DFT results

Compound & Space group & Method & Magneto-crystalline anisotropy energy density K_MCA [MJ/m³] & Magnetocrystalline energy [meV per magnetic atom] \\
\hline
Ca3CoN3 & Cmcm & r2SCAN + SOC & 0.30 & 0.20 \\